We ran DFT-r2SCAN on Cs3TeO4F in I4/mcm and found that its density is 4.722 g/cm³, its mean distance to the nearest neighbour is 2.360 Å, its lattice constant a is 8.162 Å and its lattice constant c is 12.86 Å.
We ran r²SCAN+rVV10 on SnTi2SSe5 in P3m1, trigonal and found that its energy of formation is -1.03 eV per atom.
When IrCo2CuAl4 in R-3m, rhombohedral is calculated with MACE-MPA-0 (machine-learned potential), the elastic constant C44 is 61.34 GPa, the Poisson's ratio (Hill average) is 0.320, the longitudinal speed of sound in a polycrystal is 5.954 km/s, the transverse speed of sound in a polycrystal is 3.063 km/s and the elastic Debye temperature is 439.9 K.
We ran DFT-r2SCAN on CdHgZn3O5 in R3m, rhombohedral and found that its density is 7.139 g/cm³, its mean distance to the nearest neighbour is 2.023 Å, its lattice constant a is 3.325 Å, its lattice constant c is 42.95 Å and its mean distance from the O site to its 4 nearest neighbours is 2.085 Å.
We ran HSE06+D3(BJ) on Hf2ZrSe4Te2 in P-3m1, trigonal (remark: doubtful: it includes the strain energy of another functional's geometry) and found that its energy of formation is -1.34 eV per atom.
When TaW3 in Immm (-3% biaxial strain in the (100) plane) is calculated with EV93, the computed band gap is 0.00 eV.
We ran M08-HX on gold trichloride in P21/c, monoclinic and found that its computed smallest direct gap is 5.252 eV and its median energy of the optical transitions is 11.24 eV.
When Ti2PtSe6 in C2/m, monoclinic (at 4.5 GPa) is calculated with HSE06+D3(BJ), the density of states within about 0.2 eV of the Fermi level is 0.058 states/eV per atom.
When Y4Hf3 in I4/mmm is calculated with PET-OMat-S (machine-learned potential), the volume is 27.5 Å³ per atom.
When TiNi4S4 in I-42m, tetragonal is calculated with DFT-PBEsol, the energy of formation is -0.64 eV per atom.
When Ta2WSiC4 in P3m1, trigonal (+2.25% biaxial strain in the (0001) plane, other dimensions held) is calculated with DFT-r2SCAN, the computed band gap is 0.00 eV.
When Hg4SSeTe2 in C2/m is calculated with DFT-r2SCAN, the mean distance from the Hg site to its 6 nearest neighbours is 2.942 Å.
When Sr2PI in R-3m, rhombohedral is calculated with DFT-PBEsol, the elastic Debye temperature is 222.7 K.
We ran PET-OMat-S (machine-learned potential) on Ti4TaCu5 in P4/mmm, tetragonal and found that its energy of formation is -0.02 eV per atom.
When vacancy-ordered double perovskite rubidium hexabromopalladate is calculated with BEEF-vdW, the shear modulus (Hill average) is 5.67 GPa, the Young's modulus (Hill average) is 14.60 GPa and the Poisson's ratio (Hill average) is 0.287.
We ran MACE-MPA-0 (machine-learned potential) on Y6PdIn2 in P-62m, hexagonal and found that its energy of formation is -0.45 eV per atom.
When Sc2OsNi in P4/mmm is calculated with PET-OMat-S (machine-learned potential), the elastic constant C44 is 47.93 GPa, the Poisson's ratio (Hill average) is 0.306, the longitudinal speed of sound in a polycrystal is 4.811 km/s, the transverse speed of sound in a polycrystal is 2.544 km/s and the elastic Debye temperature is 333.5 K.
We ran SevenNet-l3i5 (machine-learned potential) on VMoCr2C2 in Pm, monoclinic and found that its volume is 10.9 Å³ per atom.
We ran MACE-MPA-0 (machine-learned potential) on RhCo3Al4 in P4/mmm, tetragonal and found that its lowest optical phonon at the zone centre (negative if imaginary) is 106.6 cm⁻¹.
We ran PET-OMat-S (machine-learned potential) on Ag2CuAl9 in C2/m, monoclinic and found that its volume is 16.4 Å³ per atom.
When WAu7 in Fm-3m is calculated with DFT-r2SCAN (remark: doubtful: a missing or small moment may come from starting with too little spin, or none), the density of states within about 0.2 eV of the Fermi level is 1.086 states/eV per atom.
We ran DFT-r2SCAN on Co4AsP3O4 in Cm, monoclinic and found that its mean electron mass is 0.93 electron masses.
We ran RS-DDH on lead carbonate in R32, rhombohedral (on the lattice of BaCO3) and found that its computed smallest direct gap is 5.371 eV. Experimentally, unstrained PbCO3 (Pnma) has a band gap of 4.4 eV.
When MnFe11Ir4 in Pm-3m, cubic (+0.8% biaxial strain in the (001) plane) is calculated with PET-OMat-S (machine-learned potential), the volume is 12.8 Å³ per atom.